Simulation summary

formula; symmetry; method; result
Ce2RhIr3Si4; #115; r²SCAN; Fermi-level density of states g(E_F) in the presence of SOC 0.65 per eV per atom
NbWS4; Pm; r2SCAN+rVV10; elastic tensor component C46 3.4 GPa
NaZn(SO4)F; #15; r²SCAN; "Pugh's ductility index (B/G) 2.33; speed of sound (longitudinal) 5.52 km s⁻¹; transverse wave speed c_T 2.88 km s⁻¹; Debye sound velocity v_D 3.23 km s⁻¹; θ_D 425 K; minimum lattice thermal conductivity κ_min 1.2 W m-1 K-1"
Mg5AgIn4; P4/mmm; r²SCAN; "principal EFG component V_zz at the Ag site 2.79 ×10²¹ V/m²; η of the EFG at Ag 0.00"
Rb4Hf3S14; #15; r2SCAN+rVV10; "hole effective mass at 18° from the a* axis 0.50 m_e; valence-band hole effective mass at an angle of 18° to c 4.2 m_e; b-axis hole effective mass 12 m_e"
ScPdIn2; #63; r²SCAN; "magnitude of C_Q(Pd) 54.0 MHz; maximum palladium nuclear quadrupole resonance (NQR) frequency 15.3 MHz; principal EFG component V_zz at the In site 7.02 ×10²¹ V/m²; η of the EFG at In 0.05; magnitude of C_Q(In) 131 MHz; maximum indium nuclear quadrupole resonance (NQR) frequency 21.8 MHz"
C7H16ClNO4; #4; r2SCAN+rVV10; "elastic shear modulus 8.3 GPa; elastic modulus 21.9 GPa; Poisson's ratio 0.32; calculated density 1.52 g cm⁻³; bulk modulus of elasticity 17.9 GPa; universal anisotropy 1.1"
Sc3InO; #74; r²SCAN; "Sc–O nearest-neighbor distance 2.19 Å; Sc–In nearest-neighbor distance 3.04 Å"
Ta7In; #65; r²SCAN; density of electronic states at ε_F 0.71 per eV per atom
C6H8CdN10O2; #43; HSE06; "calculated E_g^dir 5.71 eV; calculated band gap with SOC 5.67 eV"
C24H31BN9Tl; R3m; HSE06; calculated VBM–CBM gap 5.3 eV
Nb2GaB; #194; r²SCAN; heat of formation -0.5 eV atom⁻¹
Mn5SnO12; C2/m; r2SCAN+U+rVV10; magnetization M 0.8 μB/atom
Ti3NiIr2ZnAl2; Amm2; r²SCAN; "Ni–Al nearest-neighbor distance 2.40 Å; Ni–Zn nearest-neighbor distance 2.45 Å; Ir–Al nearest-neighbor distance 2.63 Å; Ti–Ir nearest-neighbor distance 2.66 Å"
SrHfSi2O7; C2; r²SCAN; elastic tensor component C46 25.0 GPa
K2MnGeBr6; R-3; r2SCAN+U+rVV10 shifted to the HSE06 gap; "direct-transition absorption onset at α = 1 × 10⁴ cm⁻¹ 3.41 eV; calculated absorption onset relative to the band gap 0.25 eV; direct-transition absorption onset at α = 10 × 10⁴ cm⁻¹ 3.74 eV; α at 589 nm (direct transitions only) 0.00 per μm; ideal solar cell efficiency for a 0.5 μm thick absorber with direct absorption only 1.6 %"
LiClF; #2; r2SCAN+rVV10; cell volume per atom 16 Å³ per atom
Na3PaSn2Se6; #12; r2SCAN+rVV10 shifted to the HSE06 gap; "calculated absorption onset relative to the band gap 0.37 eV; direct-transition absorption onset at α = 10 × 10⁴ cm⁻¹ 2.43 eV; α at 589 nm (direct transitions only) 0.96 per μm; ideal solar cell efficiency for a 0.5 μm thick absorber with direct absorption only 17.7 %"
CsNa3TiO4; P-1; r²SCAN; average electron effective mass 0.66 m_e
Fe2B7; Pbam; r²SCAN; cell volume per atom 7 Å³ per atom
Eu2(C4O4)2(C2O4)·4H2O; P21/c; r2SCAN+rVV10; "C 2p orbital occupancy per atom 2.1; mean energy of the filled carbon 2p states measured from the valence band edge -6.26 eV; O 2p orbital occupancy per atom 4.7; mean energy of the filled oxygen 2p states measured from the valence band edge -4.38 eV"
Ni9Ga2Sn; #123; r²SCAN; "bare conduction-electron plasma energy E_p 3.18 eV; minimum Drude plasma frequency over polarization directions 3.04 eV; ħω of the lowest plasmon 17.28 eV; −ε_1/ε_2 at 633 nm 0.53; solar-weighted absorptance of an optically thick sample 33 %; luminous transmittance of a 10 nm thick film 21 %"
Cs2SeS4; C2/m; r2SCAN+rVV10; "principal EFG component V_zz at the Cs site -6.55 ×10²¹ V/m²; η of the EFG at Cs 0.11; magnitude of C_Q(Cs) 0.543 MHz; maximum cesium nuclear quadrupole resonance (NQR) frequency 0.116 MHz; principal EFG component V_zz at the Se site -69.0 ×10²¹ V/m²; η of the EFG at Se 0.09"
MgInGa2; #59; r²SCAN; "principal EFG component V_zz at the Mg site -0.28 ×10²¹ V/m²; η of the EFG at Mg 0.02; magnitude of C_Q(Mg) 1.33 MHz; maximum magnesium nuclear quadrupole resonance (NQR) frequency 0.399 MHz; principal EFG component V_zz at the In site 1.32 ×10²¹ V/m²; η of the EFG at In 0.85"